Calculated properties

Co1 Rh2 Ti1 (space group C2/m) by r²SCAN (remark: doubtful) => shear modulus (Hill average) 95.98 GPa, Young's modulus (Hill average) 251.1 GPa, elastic constant C11 298.3 GPa, elastic constant C12 157.7 GPa, elastic constant C13 185.9 GPa, elastic constant C33 310.2 GPa